According to r2SCAN+rVV10, orthorhombic Bi₂Al₄O₉(010) with a hexagonal LiNbO₂(0001) overlayer has an ideal work of separation of 0.756 J m⁻², a shortest nearest-neighbor distance across the interface of 1.96 Å and a dipole-induced potential shift at the interface of -0.949 eV.
At the r2SCAN+rVV10 level, tetragonal HfSiO₄(101) with a cubic Rb₃AuO(110) overlayer shows an ideal work of separation of 1.90 J m⁻², a shortest nearest-neighbor distance across the interface of 1.93 Å and a dipole-induced potential shift at the interface of -3.89 eV.
At the r2SCAN with hybrid band edges level, the a-B₂Hf₂O₇/4H-SiC insulator-semiconductor interface (remark: a learned potential made the glass) shows a valence-band offset (4H-SiC minus B₂Hf₂O₇) of 2.45 eV.
According to r2SCAN+rVV10, cubic Lu₂O₃(110) with a cubic CdS(110) overlayer has an ideal work of separation of 0.781 J m⁻², a shortest nearest-neighbor distance across the interface of 2.22 Å and a dipole-induced potential shift at the interface of 1.65 eV.
According to r2SCAN meta-GGA, Sc₄Cu₂In₅ [P2/m, no. 10] has an E_f of -0.44 eV atom⁻¹.
At the r2SCAN+rVV10 level, orthorhombic SrCaGe(100) with a cubic RuSi(100) overlayer shows an ideal work of separation of 1.75 J m⁻², a shortest nearest-neighbor distance across the interface of 2.55 Å and a dipole-induced potential shift at the interface of 2.50 eV.
According to r2SCAN+rVV10, trigonal B₂O₃(01-11) with a cubic GeTe(110) overlayer has an ideal work of separation of 0.207 J m⁻², a shortest nearest-neighbor distance across the interface of 3.26 Å and a dipole-induced potential shift at the interface of 0.0190 eV.
According to r2SCAN+rVV10 with HSE06 band edges, tetragonal MnPd(101) on an orthorhombic Si₂N₂O(100) substrate, lattice match 2 (remark: this method failed a lab check: a barrier's change between two metals on one substrate) has an n-SBH of 4.06 eV and a p-SBH of 2.59 eV.
According to r2SCAN+rVV10, P63/mmc Sr(0001) on P63/mmc Zr2N2S(0001) (remark: this method failed a lab check: work of separation) has an ideal work of separation of 1.13 J m⁻².
According to r2SCAN+rVV10, ordered Ga₀.₅Al₀.₅P [P-4m2, no. 115] has a mean atomic volume of 20.3 Å^3/atom.
At the r2SCAN+rVV10 with HSE06 band edges level, cubic LaRu₂(100) on an orthorhombic Ca₃Ti₂O₇(100) substrate (remark: this method failed a lab check: a barrier's change between two metals on one substrate) shows an n-SBH of 0.288 eV and a p-SBH of 3.74 eV.
According to DD-r2SCANH with spin-orbit coupling, α-RbN₃ has an offset of the lowest direct gap above the band gap computed with DD-r²SCANH of 0.00 eV.
At the r2SCAN meta-GGA level, the (331) face of ordered Mg₀.₇₅Zn₀.₂₅Te [P-43m, no. 215] shows a surface energy σ of 0.45 J m⁻².
Experiment gives CdV2O6 (C2/m) a density of 4280 kg/m³, or 4.28 g/cm³. According to r2SCAN meta-GGA, brannerite-type CdV₂O₆ has a D_calc of 4.80 g/cm3, a ΔE vs. competing phases of -11 meV atom⁻¹ and a crystal binding energy relative to isolated atoms of 5.35 eV atom⁻¹.
At the r2SCAN+rVV10 with HSE06 band edges level, tetragonal BaAu₂O₄(110) with a monoclinic ZnV₂O₆(001) overlayer, lattice match 2 shows a valence-band offset (ZnV₂O₆ minus BaAu₂O₄) of -0.611 eV and a conduction-band offset (ZnV₂O₆ minus BaAu₂O₄) of -0.0321 eV.
At the r2SCAN meta-GGA level, Sc5HfN6 [C2/m] shows a bulk modulus K of 225 GPa.
At the r2SCAN+rVV10 with HSE06 band edges level, monoclinic PbTi₃O₇(100) with a cubic ZnTe(110) overlayer shows a valence-band offset (ZnTe minus PbTi₃O₇) of 1.14 eV and a conduction-band offset (ZnTe minus PbTi₃O₇) of -0.111 eV.
At the HSE06 hybrid DFT level, Ca₂Pd₃O₈ [R-3m, no. 166] shows a calculated E_gap of 2.78 eV.
At the r2SCAN+rVV10 level, rhombohedral MgB₉N(10-11) with a trigonal CaZn₂As₂(0001) overlayer shows an ideal work of separation of 1.71 J m⁻², a shortest nearest-neighbor distance across the interface of 1.96 Å and a dipole-induced potential shift at the interface of -0.306 eV.
According to r2SCAN+rVV10 with HSE06 band edges, hexagonal WB₂(10-12) on a tetragonal NaMgAs(001) substrate (remark: this method failed a lab check: a barrier's change between two metals on one substrate) has an n-SBH of 1.21 eV and a p-SBH of 0.550 eV.
At the r2SCAN+rVV10 level, TiO₂(100) [P4₂/mnm] with an orthorhombic InBr(010) overlayer shows an ideal work of separation of 0.299 J m⁻², a shortest nearest-neighbor distance across the interface of 2.86 Å and a dipole-induced potential shift at the interface of -0.796 eV.
According to r2SCAN+rVV10, rhombohedral Fe₂O₃(10-11) with a TiSi₂(010) [Cmcm] overlayer (remark: this method failed a lab check: work of separation) has an ideal work of separation of 2.71 J m⁻².
According to r2SCAN+rVV10 with HSE06 band edges, tetragonal CaHBr(001) with a rhombohedral GeSb₂Te₄(0001) overlayer has a valence-band offset (GeSb₂Te₄ minus CaHBr) of 2.70 eV and a conduction-band offset (GeSb₂Te₄ minus CaHBr) of -2.23 eV.
At the r2SCAN with HSE06 band edges level, Ba3Hf on amorphous Al2O3 (remark: a learned potential made the glass; doubtful) shows a p-SBH of 5.08 eV.